Simulation summary

## In3Te4 [R-3m], Hf substituting for In (site 2 of 2), 1 in 12
r²SCAN+rVV10 results
substitution energy: -1.0 eV

## cubic ZrC, Cd incorporated on the Zr sublattice, 1 in 16
GGA-PBEsol results
substitution energy: 6.7 eV

## Cu1 Ni1 Pd6 [P4/mmm], Fe incorporated on the Ni sublattice, 1 in 4
r²SCAN results
substitution energy: -0.8 eV

## Mo2GaC MAX phase [P63/mmc], Br substituting for C, 1 in 8
rev-vdW-DF2 results
remark: doubtful: it includes the strain energy of another functional's geometry
substitution energy: 4.2 eV

## Rh1 Sn2 [Fm-3m], Al incorporated on the Sn sublattice, 1 in 16
r²SCAN+SOC results
substitution energy: -0.3 eV

## Cu2ZnSnS4 [I-42m], Se substituting for Cu, 1 in 10
r²SCAN results
substitution energy: 2.6 eV

## Au2 Mg3 Zn4 [C2/m], Li incorporated on the Zn sublattice (next to 2 Au, 6 Mg and 2 Zn), 1 in 16
LDA results
remark: doubtful: it includes the strain energy of another functional's geometry
substitution energy: -0.4 eV

## Fe2 Si1 [P-3m1], Pd incorporated on the Fe sublattice (next to 2 Fe and 6 Si), 1 in 24
SevenNet-l3i5 (machine-learned potential) results
substitution energy: 0.6 eV

## Al6 In1 Sb7 [R3m], Ga incorporated on the In sublattice, 1 in 4
HSE results
substitution energy: -0.2 eV

## Au1 Rb1 Te1 [P6_3/mmc], I incorporated on the Te sublattice, 1 in 8
r²SCAN results
substitution energy: 0.4 eV

## Al4 As3 Ga3 P4 [R3m], Sb incorporated on the P sublattice (site 2 of 4), 1 in 12
r²SCAN results
substitution energy: 1.0 eV

## Al1 Ge3 Pt4 Sr2 [P-4m2], In incorporated on the Ge sublattice (4-fold site), 1 in 12
r²SCAN+SOC results
substitution energy: 0.2 eV

## N1 Zn3 Zr3 [Fd-3m], Si incorporated on the Zn sublattice (12-fold site), 1 in 12
r²SCAN results
substitution energy: -0.5 eV

## Bi1 Fe2 Pd9 [P4/mmm], Au incorporated on the Pd sublattice (site 2 of 4), 1 in 18
GGA-PBEsol results
substitution energy: 0.1 eV

## YNi2Zn3 [P6/mmm], Sr substituting for Y, 1 in 6
r²SCAN results
substitution energy: 1.3 eV

## Al1 Nb2 Pt9 [P4/mmm], Zn incorporated on the Pt sublattice (site 3 of 4), 1 in 18
GGA-PBEsol results
substitution energy: 1.1 eV

## Ge4 Ir1 [P3_121], Bi incorporated on the Ge sublattice (site 2 of 3), 1 in 24
TM results
remark: doubtful: it includes the strain energy of another functional's geometry
substitution energy: 0.8 eV

## Au4 Ga3 La2 Si1 [C222], Cd incorporated on the Au sublattice (site 1 of 3), 1 in 12
HSE results
substitution energy: 0.5 eV

## C1 Ga2 V3 [P4_132], Si incorporated on the Ga sublattice, 1 in 8
N12 results
remark: doubtful: it includes the strain energy of another functional's geometry
substitution energy: -0.3 eV

## Ag2 S1 Se2 Sn1 [Cm], Hg incorporated on the Ag sublattice, 1 in 12
HSE results
remark: doubtful: it includes the strain energy of another functional's geometry
substitution energy: 0.9 eV

## Nb1 Te4 [C2/c], Co incorporated on the Nb sublattice, 1 in 6
r²SCAN results
remark: doubtful: it includes the strain energy of another functional's geometry
substitution energy: 2.6 eV

## Ga1 In3 Se4 [P-6m2], Sb incorporated on the Se sublattice (site 1 of 4), 1 in 24
r²SCAN+D4 results
substitution energy: 1.6 eV

## Ag1 Cu4 U1 [F-43m], Zr incorporated on the U sublattice, 1 in 4
SevenNet-l3i5 (machine-learned potential) results
remark: not the ground state
substitution energy: -1.5 eV

## Ga4 Pd3 Pt1 Sr2 [P-4m2], Pb incorporated on the Ga sublattice (site 1 of 3), 1 in 16
rev-vdW-DF2 results
remark: doubtful: it includes the strain energy of another functional's geometry
substitution energy: 0.8 eV

## α-ThSi2-type CaSi2, Ba incorporated on the Ca sublattice, 1 in 10
r²SCAN results
substitution energy: 0.4 eV

## Au3 Ba2 Ga4 Ge1 [C222], Si incorporated on the Ga sublattice (site 2 of 3), 1 in 12
r²SCAN+SOC results
remark: doubtful: it includes the strain energy of another functional's geometry
substitution energy: 0.3 eV

## In1 Ru2 Ta1 [P4/mmm], Pb incorporated on the In sublattice, 1 in 8
GGA-PBEsol results
substitution energy: 1.6 eV

## B1 Nb2 Ru6 [Fm-3m], Ta incorporated on the Nb sublattice, 1 in 8
r²SCAN results
substitution energy: -0.2 eV

## Ag3 La4 Sn1 [I4/mmm], Al incorporated on the Sn sublattice, 1 in 4
GGA-PBEsol results
substitution energy: 1.1 eV

## Cu1 Se2 Y1 [P2_1/c], Sr incorporated on the Y sublattice, 1 in 8
r²SCAN+SOC results
remark: doubtful: it includes the strain energy of another functional's geometry
substitution energy: 1.1 eV

## Cl6 Hg1 Pd1 Tl2 [C2/m], In incorporated on the Tl sublattice, 1 in 6
HSE results
remark: doubtful: it includes the strain energy of another functional's geometry
substitution energy: 0.5 eV

## Ba1 Ca3 Pd8 [P3m1], Y incorporated on the Ca sublattice (next to 4 Ca and 12 Pd), 1 in 9
PET-OMAD-S (machine-learned potential) results
substitution energy: -0.5 eV